When a Ca(Ru) center in B2 RuSi (substitution level 1/16) is calculated with PET-OMat-S (machine-learned potential), the substitution energy E_sub is 4.01 eV.
We ran r²SCAN on trigonal Ba4AlIn3Sn4H4 in P3m1 and found that its me* is 0.29 m_e.
We ran PBEsol on the hexagonal Zr3PdAu2Zn3 (10-10) surface in P-62m (12.9 Å thick film) and found that its γ_surf is 1.98 J/m2.
When Ta2NbW13 in Amm2 is calculated with LDA (remark: doubtful: it includes the strain energy of another functional's geometry), the ΔHf is -0.05 eV per atom.